Computed values

| crystal | symmetry | theory | result |
|---|---|---|---|
| Mn(PO4)(OH) | P-1 | r2SCAN+U shifted to the HSE06 gap | refractive index at 589 nm (at 29° from b) 2.15; refractive index at 589 nm (at 20° from a) 2.22; refractive index at 589 nm (at 39° from c) 2.26 |
| BaAu2GeSe4 | I222, no. 23 | r2SCAN+rVV10 shifted to the HSE06 gap | refractive index at 589 nm (along a) 3.23; refractive index at 589 nm (along b) 3.29; refractive index at 589 nm (along c) 2.92 |
| C6H4N2O2S | P21/c, no. 14 | r2SCAN+rVV10 shifted to the HSE06 gap | refractive index at 589 nm (at 21° from c) 1.54; refractive index at 589 nm (at 32° from a) 1.95; refractive index at 589 nm (along b) 2.31 |
| KHg3F7 | C2/m | r2SCAN shifted to the HSE06 gap | refractive index at 589 nm (at 57° from c) 1.69; refractive index at 589 nm (at 30° from a) 1.69; refractive index at 589 nm (along b) 1.75 |
| K4CeHo3O8 | R-3m, no. 166 | r2SCAN+U shifted to the HSE06 gap | refractive index at 589 nm (across c) 1.86; refractive index at 589 nm (along c) 1.78 |
| SrLaMnN4 | P21/m, no. 11 | r2SCAN shifted to the HSE06 gap | refractive index at 589 nm (at 32° from c) 2.90; refractive index at 589 nm (along b) 3.10; refractive index at 589 nm (at 15° from a) 3.13 |
| Cs4Tc6Se13 | C2/c, no. 15 | r2SCAN+rVV10 shifted to the HSE06 gap | refractive index at 589 nm (along b) 3.37; refractive index at 589 nm (at 35° from a) 3.54; refractive index at 589 nm (at 24° from c) 3.65 |
| LiAgPd2F6 | R3 | r2SCAN shifted to the HSE06 gap | refractive index at 589 nm (across c) 1.90; refractive index at 589 nm (along c) 1.94 |
| TlTmSnBr6 | P312, no. 149 | r2SCAN+rVV10 shifted to the HSE06 gap | refractive index at 589 nm (across c) 2.16; refractive index at 589 nm (along c) 2.09 |
| BaVMoO6 | C2 | r2SCAN+U shifted to the HSE06 gap | refractive index at 589 nm (at 19° from c) 2.06; refractive index at 589 nm (along b) 2.40; refractive index at 589 nm (at 21° from a) 2.40 |
| C6H14N4O6 | P21/c, no. 14 | r2SCAN+rVV10 shifted to the HSE06 gap | refractive index at 589 nm (at 48° from a) 1.46; refractive index at 589 nm (at 32° from c) 1.68; refractive index at 589 nm (along b) 1.69 |
| Ca2MgRhO6 | P21/c, no. 14 | r2SCAN shifted to the HSE06 gap | refractive index at 589 nm (at 19° from b) 4.11; refractive index at 589 nm (at 18° from a) 4.15; refractive index at 589 nm (nearly perpendicular to the ab plane) 4.43 |
| CdZn4Te5 | P3m1, no. 156 | r2SCAN shifted to the HSE06 gap + spin-orbit coupling | refractive index at 589 nm (across c) 2.97; refractive index at 589 nm (along c) 3.06 |
| Nb(AsF6)F4 | P-1 | r2SCAN+rVV10 shifted to the HSE06 gap | refractive index at 589 nm (at 38° from b) 1.49; refractive index at 589 nm (at 6° from a) 1.51; refractive index at 589 nm (at 38° from c) 1.53 |
| Mn2VO5 | C2/c, no. 15 | r2SCAN+U shifted to the HSE06 gap | refractive index at 589 nm (nearly perpendicular to the bc plane) 2.52; refractive index at 589 nm (along b) 2.80; refractive index at 589 nm (at 7° from c) 3.64 |
| Fr2NaAsO4 | P21/m, no. 11 | r2SCAN shifted to the HSE06 gap | refractive index at 589 nm (along b) 1.73; refractive index at 589 nm (at 37° from a) 1.74; refractive index at 589 nm (at 34° from c) 1.75 |